Computed values

Crystal; Symmetry; System; expt.; Functional; Remark; Result
Zn3RuLa2; R-3m; Zn_La^×, supercell size: 24 atoms; -; PBEsol; -; density of states N(E) averaged over approximately E_F ± 0.4 eV 0.667 states/eV per atom
Sc3Al2N5; R-3m; C substituting for N (site 3 of 3), 1 in 20; -; SevenNet-l3i5+D3(BJ) (machine-learned potential); -; energy of substitution 3.47 eV
AlNaP2Se6; C2; 2D form, 2-layer-thick film; -; HSE06+D3; -; "mean nearest-neighbour distance 2.311 Å; thickness excluding van der Waals radii 10.41 Å; average interlayer spacing 6.979 Å"
PbSnRu; Ima2; -; -; OFR2; -; V/N 20.3 Å^3/atom
AlBa2; P-62m; -; -; r2SCAN; -; V/N 43.8 Å^3/atom
SrAgBi; F-43m; (110) surface, 12.5 Å film; -; LDA; -; VBM depth below vacuum 3.89 eV
Cd4Mg2S5Se; Cm; Al_Cd (site 2 of 4), 1 out of 12; -; PBEsol; -; energy of substitution 0.25 eV
SnO2; Pnma; (001) surface, 11.3 Å film; SnO2 (P42/mnm): band gap = 3.5 eV (n-type electrode); HSE06; -; theoretical direct gap E_g,dir 3.300 eV
In2Au; Fm-3m; Cr_Au, 1 out of 8; -; r2SCAN; -; energy of substitution 1.55 eV
CaSnCd2O4; Pmm2; -; -; r2SCAN; -; effective mass of electrons 0.52 m0
Pd3Y4Ge; Pmm2; V_Pd^× (site 2 of 3), supercell size: 32 atoms; -; r2SCAN; -; density of states N(E) averaged over approximately E_F ± 0.4 eV 0.651 states/eV per atom
HfCo2Si2; I4/mmm; -; -; AM05; -; density of states N(E) averaged over approximately E_F ± 0.4 eV 0.568 states/eV per atom
HfTi2NbN4; P4mm; Fe substituting for Ti (site 1 of 2), 1 in 8; -; HSE06; -; "density of states N(E) averaged over approximately E_F ± 0.4 eV 0.298 states/eV per atom; spin polarisation near the Fermi level -2.67 %; net spin magnetisation per cell 3.367 Bohr magnetons; maximum local spin moment 3.369 Bohr magnetons"
Cu2ZnSnSeTe3; Cm; (010) surface, 12.7 Å film; -; r2SCAN; -; surface energy per unit area 0.56 J/m2
AlZnCuCa; R3m; Ca_Al^×, supercell size: 32 atoms; -; MGGAC; -; density of states N(E) averaged over approximately E_F ± 0.4 eV 0.389 states/eV per atom
TiTaMoAl; P4mm; (110) surface, 6.9 Å film; -; GAM; doubtful: it includes the strain energy of another functional's geometry; surface energy per unit area 2.86 J/m2
CsP2H3O6; P-1; Si_P (site 2 of 2), 1 out of 4; -; PBEsol; -; "net spin magnetisation per cell 1 Bohr magnetons; maximum local spin moment 0.096 Bohr magnetons"
K2Na2Ag2SbBi; Pm; -; -; HSEsol; -; theoretical band gap 1.27 eV
In3AgAu2YCa2; Cm; Cd_Ca, 1 out of 6; -; HSE06; -; density of states N(E) averaged over approximately E_F ± 0.4 eV 0.392 states/eV per atom
scheelite-type yttrium orthovanadate; -; Hf_V, 1 out of 4; undoped YVO4 (I41/amd): band gap = 3.7 eV (phosphor host, Eu activated); HISS; -; "theoretical largest spacing between adjacent energy levels near the Fermi level 3.767 eV; theoretical ε(lowest unoccupied) − ε(highest occupied) 0.313 eV; net spin magnetisation per cell 1 Bohr magnetons; maximum local spin moment 0.394 Bohr magnetons"
PbCaBa; Pnma; Sn_Pb, 1 out of 8; -; vdW-DF-cx; doubtful: it includes the strain energy of another functional's geometry; energy of substitution -0.31 eV
CaF2-type cobalt disilicide; -; Sb_Co, 1 out of 8; -; MACE-MPA-0 (machine-learned potential); -; energy of substitution 4.61 eV
LaMg8Sb6; R-3; (11-20) slab, 8.1 Å thick layer; -; WC; doubtful: it includes the strain energy of another functional's geometry; surface energy per unit area 0.80 J/m2
MoAl5; P6322; Sb substituting for Al (site 1 of 3), 1 in 30; -; PBEsol; -; density of states N(E) averaged over approximately E_F ± 0.4 eV 0.234 states/eV per atom
AuCs2H5; I4mm; (1 0 0) slab, 15.5 Å thick layer; -; TASK; -; electron affinity χ 0.40 eV
Ti5Ta; P-62m; -; -; r2SCAN; -; density of states N(E) averaged over approximately E_F ± 0.4 eV 1.319 states/eV per atom
C49 hafnium disilicide; Cmcm; Pb_Si (next to 4 Hf and 4 Si), with 25% lead; -; r2SCAN; -; density of states N(E) averaged over approximately E_F ± 0.4 eV 0.281 states/eV per atom
W2Mo3S5Se5; Cm; sheet, 1 layer; -; HSE06+D3(BJ); doubtful; VBM depth below vacuum 5.97 eV
Al5P2As3; C2; (100) surface, 13.3 Å film; -; BEEF-vdW; -; electron affinity χ 4.66 eV
TiAuCu2; Fm-3m; -; -; RPA@r2SCAN; doubtful: the cell and its end members may not have kept one structure; mixing enthalpy with respect to P4/mmm AuCu and P4/mmm TiCu -144.0 meV per atom
Pd6BaSi4; P-6m2; In_Si (8-fold site), 1 out of 12; -; BEEF-vdW; -; energy of substitution 0.44 eV
SnGe2Si4; Cm; Ga substituting for Sn (next to 4 Si), 1 in 6; -; r2SCAN; -; "length of lattice vector a 6.895 Å; unit cell dimension b 3.984 Å; cell length c 23.04 Å; ⟨d⟩ from the doped site to its 4 NNs 2.388 Å; change in cell volume per atom -1.286 %"